Computed values

We ran DFT-HSE06 on V_O with 2 added H near the m-HfO$_2$(001)/a-SiO$_2$ interface (distance to interface 1 = 0.2 Å, in m-HfO$_2$) (remark: one site in one model; the passivant doesn't stay bonded at the defect; this method missed its lab check) and found that its isotropic Si-29 hyperfine coupling of the atom with the most spin (charge state +3) is -994.0 MHz.

We ran DFT-HSE06 on V_Si near the interface of HfO$_2$-capped SiO$_2$ on Si$_{0.75}$Ge$_{0.25}$(001) strained to Si (IF 4, lower (001) Si$_{0.75}$Ge$_{0.25}$ face against SiO$_2$, depth 4.5 Å in Si$_{0.75}$Ge$_{0.25}$, NN: 1 Ge, 3 Si) (remark: one site in one model; this method missed its lab check) and found that its isotropic Si-29 hyperfine coupling of the atom with the most spin (charge state -1) is -425.8 MHz.

We ran DFT-HSE06 on H at an O vacancy near the interface of HfO$_2$/SiO$_2$ on Si(001) (structural model 2) (a-SiO$_2$, 2.6 Å from interface 1 = upper Si(001) surface in contact with SiO$_2$) (remark: one site in one model; this method missed its lab check) and found that its isotropic Si-29 hyperfine coupling of the atom with the most spin (charge state 0) is -1146.9 MHz.

We ran DFT-HSE06 on a silicon monovacancy near the interface of Si$_2$N$_2$O with the (001) face of silicon (d = 5.2 Å into Si from interface 1, 4 bonded Si neighbours) (remark: one site in one model; this method missed its lab check) and found that its isotropic Si-29 hyperfine coupling of the atom with the most spin (charge state -1) is -410.2 MHz.